[DFT-HSE06] HfZrO4 in Pc, Si on Hf's site next to interstitial H, polar orthorhombic phase, Hf and Zr in alternate (001) planes, charge 0, spin 1/2, about C1 symmetry, nucleus: O with 1 Si at 1.66 Å and 2 Zr at 2.10 to 2.28 Å, 1.66 Å from the atom with the most spin (remark: this charge is never the stable one): isotropic ¹⁷O hyperfine constant A_iso = -39.7 MHz, ¹⁷O anisotropic hfi parameter (A∥ − a)/2 = -9.11 MHz, e²qQ/h for ¹⁷O = -3.36 MHz, electric field gradient asymmetry parameter = 0.87, Voronoi spin population of the atom = 0.053 electrons, PAW-sphere s spin population of the atom = 0.005 electrons
[r2SCAN on HSE06 geometries] HfO2 in Pca21, N on O's site next to Zr on Hf's site, charge 0, spin 1/2, on the O site with 3 Hf at a mean 2.10 Å, about C1 symmetry, nucleus: O with 4 Hf at 2.13 to 2.24 Å, 2.78 Å from the atom with the most spin (remark: the electron may be partly the host's own; in a test radical the isotropic part was over 25% off the all-electron value): isotropic ¹⁷O hyperfine constant A_iso = -11.8 MHz, ¹⁷O anisotropic hfi parameter (A∥ − a)/2 = -4.51 MHz
[PBEsol on HSE06 geometries] hexagonal La2O3 in P-3m1, Si on La's site next to a vacancy of O, charge 0, spin 1/2, on the O site with 4 La at a mean 2.39 Å, about Cs symmetry, nucleus: O with 1 Si at 1.71 Å and 3 La at 2.57 to 2.68 Å, 4.36 Å from the atom with the most spin, mean of 2 alike (remark: this charge is never the stable one): isotropic ¹⁷O hyperfine constant A_iso = -1.88 MHz, ¹⁷O anisotropic hfi parameter (A∥ − a)/2 = -0.21 MHz, e²qQ/h for ¹⁷O = -2.74 MHz, Voronoi spin population of the atom = 0.002 electrons
[DFT-HSE06] B1 magnesium monoxide, complex of Mg-site Li and Mg-site Sc, charge +1, spin 1/2, about Cs symmetry, nucleus: O with 6 Mg at 2.08 to 2.13 Å, 2.94 Å from the atom with the most spin, mean of 2 alike (remark: HSE06, which gave the structure, may spread the hole too far): isotropic ¹⁷O hyperfine constant A_iso = -1.47 MHz, ¹⁷O anisotropic hfi parameter (A∥ − a)/2 = -5.21 MHz, e²qQ/h for ¹⁷O = -0.72 MHz, electric field gradient asymmetry parameter = 0.48, Voronoi spin population of the atom = 0.029 electrons, p-projected spin magnetization within the atom's PAW sphere = 0.026 electrons
[DFT-HSE06] rutile SnO2 in P42/mnm, Co on Sn's site, charge -1, spin 2, about D2h symmetry, nucleus: O with 1 Co at 2.01 Å and 2 Sn at 2.05 Å, 2.01 Å from the atom with the most spin, mean of 2 alike: isotropic ¹⁷O hyperfine constant A_iso = -18.4 MHz, ¹⁷O anisotropic hfi parameter (A∥ − a)/2 = -3.34 MHz, e²qQ/h for ¹⁷O = 6.36 MHz, electric field gradient asymmetry parameter = 0.07, Voronoi spin population of the atom = 0.122 electrons, PAW-sphere s spin population of the atom = 0.009 electrons
[DD-PBE0 on HSE06 geometries] β-Ga2O3 in C2/m, Te on O's site, charge +1, spin 1/2, on the O site with 3 Ga at a mean 1.91 Å, about Cs symmetry, nucleus: O with 3 Ga at 1.85 to 1.94 Å, 3.26 Å from the atom with the most spin, mean of 2 alike (remark: this charge is never the stable one): isotropic ¹⁷O hyperfine constant A_iso = -17.6 MHz, ¹⁷O anisotropic hfi parameter (A∥ − a)/2 = -4.25 MHz, e²qQ/h for ¹⁷O = 6.76 MHz, Voronoi spin population of the atom = 0.031 electrons
[DFT-HSE06] hafnium(IV) silicate in #141, complex of Si-site P and the Hf vacancy, charge 0, spin 1/2, about C1 symmetry, nucleus: O with 1 Si at 1.61 Å and 2 Hf at 2.12 to 2.28 Å, 2.75 Å from the atom with the most spin (remark: this charge is never the stable one): isotropic ¹⁷O hyperfine constant A_iso = -1.08 MHz, ¹⁷O anisotropic hfi parameter (A∥ − a)/2 = -4.06 MHz, e²qQ/h for ¹⁷O = -2.88 MHz, electric field gradient asymmetry parameter = 0.87, Voronoi spin population of the atom = 0.020 electrons, p-projected spin magnetization within the atom's PAW sphere = 0.019 electrons
[r2SCAN on HSE06 geometries] InGaZnO4 in P2/m, W on In's site, Ga and Zn ordered in rows, charge +1, spin 1, on the In site with 6 O at a mean 2.19 Å, about C2h symmetry, nucleus: O with 1 Ga at 1.99 Å, 1 W at 2.12 Å and 2 In at 2.24 Å, 2.12 Å from the atom with the most spin, mean of 2 alike (remark: sensitive to the k-mesh; in a test radical the isotropic part was over 25% off the all-electron value): isotropic ¹⁷O hyperfine constant A_iso = -4.98 MHz, ¹⁷O anisotropic hfi parameter (A∥ − a)/2 = 1.27 MHz
[r2SCAN on HSE06 geometries] α-Al2O3 in R-3c, Re on Al's site, charge +2, spin 1, about C1 symmetry, nucleus: O with 3 Al at 1.91 to 2.10 Å and 1 Re at 1.99 Å, 1.99 Å from the atom with the most spin (remark: in a test radical the isotropic part was over 25% off the all-electron value): isotropic ¹⁷O hyperfine constant A_iso = -4.64 MHz, ¹⁷O anisotropic hfi parameter (A∥ − a)/2 = -3.54 MHz
[r2SCAN on HSE06 geometries] α-quartz silicon(IV) oxide in #154, complex of Si-site Zr and a K interstitial defect, charge 0, spin 1/2, about C1 symmetry, nucleus: O with 2 Si at 1.62 Å, 3.31 Å from the atom with the most spin (remark: this charge is never the stable one; in a test radical the isotropic part was over 25% off the all-electron value): isotropic ¹⁷O hyperfine constant A_iso = -20.0 MHz, ¹⁷O anisotropic hfi parameter (A∥ − a)/2 = -0.83 MHz
[PBEsol on HSE06 geometries] cubic Y2O3 in Ia-3, Fe on Y's site, charge -2, spin 3/2, on the Y site with 6 O at a mean 2.28 Å, about C1 symmetry, nucleus: O with 4 Y at 2.22 to 2.29 Å, 3.72 Å from the atom with the most spin: isotropic ¹⁷O hyperfine constant A_iso = 1.95 MHz, ¹⁷O anisotropic hfi parameter (A∥ − a)/2 = 0.32 MHz, Voronoi spin population of the atom = -0.029 electrons
[PBEsol on HSE06 geometries] tetragonal SrTiO3 in I4/mcm, Co on Ti's site, charge 0, spin 1/2, about C1 symmetry, nucleus: O with 1 Co at 1.91 Å, 1 Ti at 1.98 Å and 4 Sr at 2.66 to 2.77 Å, 1.91 Å from the atom with the most spin (remark: some of the distortion may be the host's own): isotropic ¹⁷O hyperfine constant A_iso = -1.22 MHz, ¹⁷O anisotropic hfi parameter (A∥ − a)/2 = 2.28 MHz, e²qQ/h for ¹⁷O = -5.93 MHz, Voronoi spin population of the atom = -0.020 electrons
[DFT-HSE06] wurtzite zinc monoxide, complex of Zn-site Mg and Zn-site Sn, charge +1, spin 1/2, about Cs symmetry, nucleus: O with 1 Mg at 1.96 Å and 3 Zn at 1.97 to 2.02 Å, 3.18 Å from the atom with the most spin (remark: probably depends on the cell's size): isotropic ¹⁷O hyperfine constant A_iso = -24.2 MHz, ¹⁷O anisotropic hfi parameter (A∥ − a)/2 = -1.22 MHz, e²qQ/h for ¹⁷O = 1.95 MHz, electric field gradient asymmetry parameter = 0.24, Voronoi spin population of the atom = 0.013 electrons, PAW-sphere s spin population of the atom = 0.003 electrons
[DD-PBE0 on HSE06 geometries] monoclinic zirconium(IV) oxide, complex of Zr-site Nb and a F interstitial defect, charge -2, spin 1, about C1 symmetry, nucleus: O with 2 Zr at 2.04 to 2.10 Å, 1 Nb at 2.18 Å and 1 F at 2.30 Å, 2.18 Å from the atom with the most spin: isotropic ¹⁷O hyperfine constant A_iso = 0.63 MHz, ¹⁷O anisotropic hfi parameter (A∥ − a)/2 = 1.37 MHz, e²qQ/h for ¹⁷O = 2.72 MHz, Voronoi spin population of the atom = 0.043 electrons
[DFT-HSE06] rutile titanium(IV) oxide in #136, Ti-site Pt, charge -1, spin 1/2, about D2h symmetry, nucleus: O with 2 Ti at 1.91 to 1.95 Å and 1 Pt at 2.02 Å, 2.02 Å from the atom with the most spin, mean of 4 alike: isotropic ¹⁷O hyperfine constant A_iso = -13.7 MHz, ¹⁷O anisotropic hfi parameter (A∥ − a)/2 = -1.00 MHz, e²qQ/h for ¹⁷O = -5.95 MHz, electric field gradient asymmetry parameter = 0.51, Voronoi spin population of the atom = 0.005 electrons, PAW-sphere s spin population of the atom = 0.001 electrons
[DD-PBE0 on HSE06 geometries] rutile germanium(IV) oxide, Ge-site Mn, charge -1, spin 2, about D2h symmetry, nucleus: O with 2 Ge at 1.81 Å and 1 Mn at 2.04 Å, 2.04 Å from the atom with the most spin, mean of 2 alike: isotropic ¹⁷O hyperfine constant A_iso = -22.0 MHz, ¹⁷O anisotropic hfi parameter (A∥ − a)/2 = -2.05 MHz, e²qQ/h for ¹⁷O = 6.69 MHz, Voronoi spin population of the atom = 0.065 electrons